Q: What does r2SCAN+rVV10 give for the band of the bend of SiH bonded to Ge and two Si (2 modes per cell) at the reacting site before the step SiH2Cl* → SiH* + HCl(g) (at two bonded surface atoms (Ge-SiH2Cl and Ge-H)) on H-terminated Si(110) (apart from the reaction site) (1.3 nm² supercell)?
A: The harmonic wavenumber (intensity-weighted mean) is 626 cm-1 and the harmonic wavenumber with D in place of H is 470 cm-1.